Calculated properties

an O vacancy holding one H in amorphous In-Ga-Zn oxide (In:Ga:Zn = 3:1:1), charge -1, with H bonded to In at 1.80 Å, In at 2.02 Å, and 2.56 Å from the nearest O by r2SCAN (remark: a learned potential made the glass; this method's wavenumbers just missed their lab check) → frequency of the highest harmonic H mode 1493 cm-1, Bader charge of H -0.43 e